According to r2SCAN meta-GGA, LuScO3 (lutetium scandium oxide) in P21/m has an average of the 7 shortest interatomic distances from the Lu site of 2.294 Å.